Calculated properties

Calculations on the band of the symmetric N-H stretch of weakly hydrogen-bonded NH2 bonded to Si (2 modes per cell) at the reacting site before the step N-H* + SiMe3Cl → N-SiMe3* + HCl on β-Si3N4(0001) with 6.0 NH2/nm² and 6.0 NH/nm² (supercell cross-section 1.5 nm²) with PBEsol yield an average length of the stretching bonds of 1.023 Å.
With PBEsol, we obtain for the band of the O-H stretch of weakly hydrogen-bonded OH bonded to Si (one mode per cell) at the reacting site after the step O-MoCl4* + H2O → O-MoCl3(OH)* + HCl (earlier: MoCl5 binds at O-H and loses Cl as HCl) on alpha-cristobalite SiO2 (101) surface carrying 4.9 × 10¹⁴ single silanols/cm² (supercell cross-section 1.6 nm²) (remark: the product may have lower forms) an average length of the stretching bonds of 0.994 Å.
Calculations on the band of the Si-H stretch of SiH bonded to two Cl and Si (one mode per cell) at the reacting site after the step SiHCl3(g) → SiHCl2* + Cl* (at two bonded surface atoms (bare Si and bare Si)) on (110)-oriented silicon with hydrogen surface termination outside the reaction site (supercell cross-section 1.3 nm²) with PBEsol (remark: the product may have lower forms) yield an average length of the stretching bonds of 1.491 Å.
With rev-vdW-DF2, we obtain for the band of the O-H stretch of weakly hydrogen-bonded OH bonded to Ga (6 modes per cell) on GaN(10-10), with one OH on each top Ga and one H on each top N (1.0 nm² cell) an average length of the stretching bonds of 0.979 Å.